Calculated properties

amorphous InGaZnO4 (cooled at 3 K/ps), O atom (bonded to 2 In and 1 Ga at 1.93 to 2.21 Å), defect-free, quenched sample 2 | HSE06 on r²SCAN geometries (remark: such values missed their lab check; a learned potential made the glass) | quadrupole coupling C_Q of ¹⁷O: 4.93 MHz
amorphous multicomponent oxide with In, Ga and Zn cations in a mole ratio of 2:1:1, O atom (bonded to 3 In and 1 Zn; 3.52 Å from the defect) at an O vacancy (charge +2; the missing O was bonded to 1 In and 2 Ga; nearest metals In at 2.0 Å, Ga at 2.6 Å, Ga at 2.7 Å, Zn at 3.1 Å and Zn at 3.3 Å) | LAK on r²SCAN geometries (remark: such values missed their lab check; a learned potential made the glass) | quadrupole coupling C_Q of ¹⁷O: 1.56 MHz
amorphous In-Ga-Zn oxide (In:Ga:Zn = 4:1:1), O atom (bonded to 4 In at 2.15 to 2.21 Å), defect-free, quenched sample 4 | HSE06 on r²SCAN geometries (remark: such values missed their lab check; a learned potential made the glass) | quadrupole coupling C_Q of ¹⁷O: 2.22 MHz